adsorbate-free Pd (111) facet, O atom (bonded to H and C; donating an H bond to O) of intact adsorbed acetylacetone (enol), 0.95 nm⁻² coverage
functional: r²SCAN+rVV10
internuclear distance of the oxygen-hydrogen bond: 1.00 Å
internuclear distance of the oxygen-carbon bond: 1.34 Å
H···acceptor distance of the hydrogen bond donated to O: 1.66 Å
vertical position with respect to the top non-H surface atom prior to adsorption: 2.6 Å

aminated m-HfO2(001) (3.8 μ-NH2 nm⁻², 3.8 μ-OH nm⁻²), O atom (bonded to H and C; donating an H bond to O) of intact adsorbed HCOOH, 0.95 nm⁻² coverage
functional: r²SCAN+rVV10
remark: the surface is metastable, as it has a lower form; at best metastable, as a reacted form is lower
internuclear distance of the oxygen-hydrogen bond: 1.03 Å
internuclear distance of the oxygen-carbon bond: 1.30 Å
H···acceptor distance of the hydrogen bond donated to O: 1.57 Å
vertical position with respect to the top non-H surface atom prior to adsorption: 1.7 Å

hydroxylated α-Al2O3 (0001) facet with bridge-bonded OH at a surface concentration of 15.3/nm², surface O atom (bonded to H and 2 Al, and to Al of the adsorbate; donating 2 H bonds to O; 0.1 Å above the adsorbate-free surface's top heavy atom) beside the adsorbed product of the step O-AlMe(OiPr)* + O3 → O-AlMe(OCMe2-OOOH)* (earlier: AlMe2(OiPr) monomer binds at O-H and loses Me as CH4), 0.73 nm⁻² coverage
functional: r²SCAN+rVV10
remark: the product may have lower forms
internuclear distance of the oxygen-hydrogen bond: 0.98 Å
minimum bond distance r_min(O–Al): 1.86 Å
largest bond length d(O–Al): 2.21 Å
length of the O-Al bond to the adsorbed species: 1.90 Å
minimum hydrogen–acceptor distance in hydrogen bonds donated to oxygen: 1.95 Å

α-cristobalite SiO2(101) with 2.4 OSiMe3 and 2.4 OH per nm², surface O atom (bonded to H and Si, and to Si of the adsorbate; 3.3 Å below the adsorbate-free surface's top heavy atom) beside intact adsorbed SiCl2, coverage 0.61 per nm²
functional: r²SCAN+rVV10
remark: one of several forms of this termination; at best metastable, as a reacted form is lower
internuclear distance of the oxygen-hydrogen bond: 0.97 Å
internuclear distance of the oxygen-silicon bond: 1.68 Å
length of the O-Si bond to the adsorbed species: 2.03 Å

bare monoclinic ZrO2(-111), surface O atom (bonded to H and 2 Zr; 0.1 Å above the adsorbate-free surface's top heavy atom) beside reacted EtCOOH (split into C3H5O2 (on Zr) and H (on O)), coverage 0.75 per nm²
functional: r²SCAN+rVV10
remark: other products may be lower
internuclear distance of the oxygen-hydrogen bond: 0.96 Å
minimum bond distance r_min(O–Zr): 2.18 Å
largest bond length d(O–Zr): 2.22 Å

hydroxylated wurtzite ZnO(0001) (5.6 bridging OH/nm²), surface O atom (bonded to H and Zn, and to In of the adsorbate; donating an H bond to O; 0.6 Å above the adsorbate-free surface's top heavy atom) beside the adsorbed product of the step O-H* + InMe2(dmp) → O-InMe(dmp)* + CH4 (dmp = 3-dimethylaminopropyl), 0.92 nm⁻² coverage
functional: r²SCAN+rVV10
remark: the slab has an unscreened polarization field; the product may have lower forms
internuclear distance of the oxygen-hydrogen bond: 0.97 Å
internuclear distance of the oxygen-zinc bond: 1.97 Å
length of the O-In bond to the adsorbed species: 2.17 Å
H···acceptor distance of the hydrogen bond donated to O: 2.05 Å

amorphous InGaZnO4 surface with OH at an areal density of 6.9 nm⁻², surface O atom (bonded to H and Ga, and to Hf of the adsorbate; donating an H bond to O; 1.4 Å below the adsorbate-free surface's top heavy atom) beside the adsorbed product of the step O-Hf(NMe2)3* + H2O → O-Hf(NMe2)2(OH)* + HNMe2 (earlier: Hf(NMe2)4 binds at O-H and loses NMe2 as HNMe2), 0.86 nm⁻² coverage
functional: r²SCAN+rVV10
remark: one small patch, and a learned potential made the glass; the surface is metastable, as it has a lower form; the product may have lower forms
internuclear distance of the oxygen-hydrogen bond: 0.97 Å
internuclear distance of the oxygen-gallium bond: 2.02 Å
length of the O-Hf bond to the adsorbed species: 2.14 Å
H···acceptor distance of the hydrogen bond donated to O: 2.11 Å

NH2/H-terminated Si(100)-(2×1) (one of each per dimer, all NH2 on the same side of the dimer row), O atom (in CH2O2; bonded to H and C) of reacted HCOOH (inserted into a surface Si-Si bond), 0.85 nm⁻² coverage
functional: r²SCAN+rVV10
remark: other products may be lower
internuclear distance of the oxygen-hydrogen bond: 0.97 Å
internuclear distance of the oxygen-carbon bond: 1.43 Å
vertical position with respect to the top non-H surface atom prior to adsorption: 0.3 Å